amorphous SiO$_2$ with a surface Si-CH$_3$ density of 4.1 nm⁻², surface O atom (bonded to 2 Si, and to Al of the adsorbate; 1.5 Å below the adsorbate-free surface's top heavy atom) beside intact adsorbed AlMe2Cl, coverage 0.69 per nm²; PBEsol ΔSCF on r2SCAN+rVV10 geometries (remark: its lab check passed, but had no case like this; one small patch, and a learned potential made the glass); O 1s BE (vs. E$_{vac}$ of the adsorbate-free surface, one-point calibration to experiment): 537.97 eV; O 1s relative binding energy (substrate line set to zero): 0.67 eV